First-principles data

crystal & space group & functional & formation enthalpy [eV per atom] \\
\hline
Ge1 I3 Tl1 & #63 & LDA & -0.7 \\